DFT results

| Compound | Symmetry | Method | VB1–VB2 splitting in the spin channel of the VBM [eV] |
|---|---|---|---|
| RbMgPdF6 | Imma | r2SCAN | 1.09 |